Calculated properties

When the intrinsic stacking fault (ISF) on (111) in ZnS (zinc(II) sulfide) in F-43m (under 3% compressive strain along the plane's normal, counting the work against that constant stress) is calculated with PBEsol on r2SCAN geometries (remark: not checked against measurements), the planar fault energy is 22.2 mJ/m².
When a C atom (in C4H12NOSi; bonded to 3 H and Si) of the adsorbed product of the step O-SiMe2(NMe2)* + N2O → O-SiMe(NMe2)(OMe)* + N2 (earlier: SiMe2(NMe2)2 binds at O-H and loses NMe2 as HNMe2) on (101)-oriented α-cristobalite SiO2 with a single-silanol surface concentration of 4.9 × 10¹⁴ cm⁻² (coverage 0.61 per nm²) is calculated with PBEsol ΔSCF on r2SCAN+rVV10 geometries (remark: not checked against measurements; the product may have lower forms), the C 1s BE shift referenced to C attached to 3 H and one Si in BDMADMS vapor is 0.78 eV.
We ran HSE06-D3//r2SCAN+rVV10 on MoO2Cl2 adsorbed on H-terminated 4H-SiC(0001), with one H on each top Si atom (coverage 1.02 per nm², intact) (remark: not checked against measurements) and found that its electronic adsorption energy ΔE_ads, exothermic negative is -0.50 eV.
When an ordered monolayer of the thiol C12H26S (R-SH → RS* + H*, R = dodecyl, H* on a surface anion) on bare Cu2O(111) (4.84 molecules per nm², 3 per cell) is calculated with rev-vdW-DF2 (remark: this kind of calculation missed its lab check; such changes were mostly too negative; a non-stoichiometric surface may be more stable; the molecules pull a cation off the surface, and may etch it), the ΔWF upon coating (vacuum-level offset, band bending not included) is -1.46 eV.